First-principles data

trigonal scandium indium aluminum nitride Sc2InAl3N6 in P-3m1, Ge_Al (site 2 of 2), sublattice concentration 1/12 / r2SCAN meta-GGA / substitution energy E_sub 4.17 eV
monoclinic niobium vanadium cobalt germanide NbVCo2Ge2 in Pm, Ni_Co (site 1 of 8), sublattice concentration 1/16 / DFT (PBEsol) / substitution energy E_sub 0.65 eV
beta-molybdenum disilicide in P6_222, Mg_Si, sublattice concentration 1/18 / SCAN (remark: doubtful: it includes the strain energy of another functional's geometry) / substitution energy E_sub 0.82 eV
orthorhombic intermetallic TiTa2Mo in Immm, Zr_Ta, sublattice concentration 1/18 / DFT (PBEsol) / substitution energy E_sub 0.46 eV
tetragonal tantalum phosphide (TaP) in I4_1md, Br_P, sublattice concentration 1/18 / r2SCAN meta-GGA (remark: doubtful) / substitution energy E_sub 3.07 eV
Mg2Al2Se5 in P-3m1, In substituting for Al, 1 in 8 / HSE06+D3(BJ) (remark: doubtful: it includes the strain energy of another functional's geometry) / substitution energy E_sub 0.86 eV
hexagonal intermetallic Ti3Ir2NiAl3 in P-62m, Sn_Al, sublattice concentration 1/9 / TM (remark: doubtful: it includes the strain energy of another functional's geometry) / substitution energy E_sub 0.19 eV
hexagonal barium silver antimonide BaAgSb in P6_3/mmc, Cd_Ag, sublattice concentration 1/8 / SevenNet-l3i5 (machine-learned potential) / substitution energy E_sub 0.08 eV